First-principles data

Calculations on neutral Hf on the Mg site (6-fold site) in ordered Mg<sub>2</sub>Hf<sub>0.5</sub>Zr<sub>0.5</sub>O<sub>4</sub> [C2/m, no. 12] (28 atoms/cell) with TPSS (remark: doubtful: the moment doesn't fit the electron count, so bands are partly filled on this k-mesh) yield a net magnetic moment of the simulation cell (spin only) of 1.471 μ_B and a highest spin magnetic moment among all atomic sites of 0.575 μ_B.

Calculations on Al3In5Ga2As10 [Pm] with GGA-PBEsol yield a volume of 25 Å³/atom.

Calculations on a neutral Ga monovacancy in Ga1 Li1 S2 [R3m, no. 160] (28 atoms/cell) with GGA-PBE (remark: doubtful: the moment doesn't fit the electron count, so bands are partly filled on this k-mesh) yield a net magnetic moment of the simulation cell (spin only) of 1.224 μ_B and a highest spin magnetic moment among all atomic sites of 0.513 μ_B.

Calculations on the (11-20) surface of SrMn2P2 [P-3m1] (3.8 Å film) with GGA-PBEsol yield a D(E) averaged from about 0.2 eV below to about 0.2 eV above E<sub>F</sub> of 0.662 states/eV per atom, a degree of spin polarisation around E<sub>F</sub> of -12.25 % and a highest spin magnetic moment among all atomic sites of 2.833 μ_B.